DFT results

Compound  Symmetry  Theory  Result
monoclinic Pb<sub>5</sub>Te<sub>6</sub>  C2/m, No. 12  the bands' velocities (r2SCAN, with PBEsol's spin-orbit correction)  ħω_p (r²SCAN) 2.18 eV
hexagonal BaZnSi  P6<sub>3</sub>/mmc, No. 194  G₀W₀@r2SCAN  hot-electron lifetime at 2 eV (G0W0) 4.2 fs; G0W0 electron inelastic mean free path at 2 eV 2.4 nm; G0W0 electron inelastic mean free path at 5 eV 1.2 nm; inelastic lifetime τ of 2 eV holes in the G0W0 approximation 2.7 fs; inelastic mean free path (IMFP) of 2 eV holes from G₀W₀ 1.4 nm